formula, case, method, remark, enthalpy at 298 K relative to the separated reactants [kJ/mol]
intermediate of the gas-phase ligand exchange Ir(C2H4)2Cp + AlH3 → IrH(C2H4)2 + AlH2Cp, "singlet, with both the old and the new bonds", PBE0-D3(BJ)//ωB97X-D3(BJ), not checked against measurements, -84.3
reactant complex of the gas-phase abstraction Ir(EtCp)(cod) + H → Ir(cyclo[CH2CH2CHCHCH2CHCHCH])(EtCp) + H2, "doublet; cod: 1,5-cyclooctadiene", ωB97M-V//ωB97X-D3(BJ), not checked against measurements, 0.9
the product complex of the gas-phase reaction SiCl(CH3)3 + Si(O)(OSiH3)3 → SiCl(CH2)(CH3)2 + Si(OH)(OSiH3)3, "doublet; second reactant: a molecular model of a non-bridging oxygen, which is an Si-O radical; surface modeled: silica", PW6B95-D3(BJ)//ωB97X-D3(BJ), not checked against measurements, -107.1
exit-channel complex of the gas-phase MoF₅ + CH₃ → MoF₄ + CH₃F abstraction, triplet, PW6B95-D3(BJ)//ωB97X-D3(BJ), not checked against measurements, -134.8
"silylation intermediate (RhCl(CO)₂ + SiH₄ → Rh(SiH₃)(CO)₂ + HCl, gas phase)", "singlet, whose only reacting bonds are the old Rh-Cl and the new Rh-Si, off the path", PW6B95-D3(BJ)//ωB97X-D3(BJ), not checked against measurements, -72.5
initial complex formed between RhCl(PF₃) and CH₄ in the gas phase before the oxidative-addition step that yields RhH(CH₃)Cl(PF₃), triplet, PBE0-D3(BJ)//ωB97X-D3(BJ), not checked against measurements; a structure keeps a stray imaginary mode, -11.9
intermediate of the gas-phase ligand exchange Al(N(CH3)2)3 + BH3 → AlH(N(CH3)2)2 + BH2N(CH3)2, "singlet, with both the old and the new bonds", PW6B95-D3(BJ)//ωB97X-D3(BJ), not checked against measurements, -184.4
an intermediate of the gas-phase ligand exchange TaF5 + AlH(CH3)2 → TaHF4 + Al(CH3)2F, "singlet, with both the old and the new bonds", PW6B95-D3(BJ)//ωB97X-D3(BJ), not checked against measurements, -141.6
reactant complex of the gas-phase reaction HfCpCl3 + SiF(OH)(OSiH3)2 → Hf(OSiF(OSiH3)2)CpCl2 + HCl, singlet; second reactant: a molecular model of a silanol beside a fluoride; surface modeled: silica, PBE0-D3(BJ)//ωB97X-D3(BJ), not checked against measurements, -53.1
product complex of the gas-phase protolysis Rh(Me-amd)(CO)2 + HI → RhI(CO)2 + HMe-amd, "singlet; HMe-amd: N,N'-dimethylacetamidine, Me-amd: N,N'-dimethylacetamidinate", PW6B95-D3(BJ)//ωB97X-D3(BJ), not checked against measurements, -165.1
reactant complex of the gas-phase ligand exchange WH2Cp2 + Al(CH3)2Cl → WHCp2Cl + AlH(CH3)2, singlet, ωB97M-V//ωB97X-D3(BJ), not checked against measurements, -90.2
initial complex formed between RuOF₄ and N₂H₄ in the gas phase before protolytic cleavage to RuO(NH₂NH)F₃ and HF, singlet, r2SCAN-D4//ωB97X-D3(BJ), not checked against measurements; spin-contaminated, -116.3